At the transition-state theory on optB88-vdW//r²SCAN+rVV10 level, the reaction O-H* + EtI → O-C2H5* + HI (EtI = iodoethane) on SiOCH model surface of methylated a-SiO$_2$ (2.8 Si-CH$_3$/nm², 1.4 OH/nm²) (at a gas pressure of 10 Pa, in a 1.45 nm² simulation cell) (remark: not checked against measurements; one patch of a glass that a learned potential made; the slab may have a lower form) shows an E$_a$ for desorption of the gaseous product (Arrhenius, 250 °C) of 0.25 eV and a log10(k$_{des}$/s⁻¹) of the gaseous product at 250 °C of 12.7. At the transition-state theory on rev-vdW-DF2//r²SCAN+rVV10 level, the reaction N-H* + Ru(EtCp)2 → N-Ru(EtCp)* + EtCpH (Ru(EtCp)2 = bis(ethylcyclopentadienyl)ruthenium) at a full inhibitor layer of HCOOH (bound by HCOOH + NH2* → CHO2* + NH3; 4.3 per nm²), less one molecule per cell, on a-Si$_3$N$_4$ with 4.3 NH$_2$/nm² and 4.3 NH/nm² (at a gas pressure of 10 Pa, in a 1.16 nm² simulation cell) (remark: not checked against measurements; its edge-sharing tetrahedra may be unusually reactive; one patch of a glass that a learned potential made; the separated products may be too high; the slab has a lower form; with estimated vibrations) shows an E$_a$ for desorption of the gaseous product (Arrhenius, 250 °C) of 1.25 eV and a log10(k$_{des}$/s⁻¹) of the gaseous product at 250 °C of 6.4.